First-principles data

Calculations on an O atom (bonded to 3 In; 2.68 Å from the defect) at interstitial H (charge -1; as H on metal; nearest metals Ga at 1.7 Å, In at 2.0 Å, In at 2.4 Å, In at 3.2 Å and Ga at 3.4 Å) in a-InGaZnO4 at a low density of 4.75 g/cm³ with DFT-r2SCAN (remark: such values missed their lab check; a learned potential made the glass; usually not the lowest form at this charge) yield a NQCC C_Q for ¹⁷O of 3.72 MHz and an EFG asymmetry parameter η of 0.41.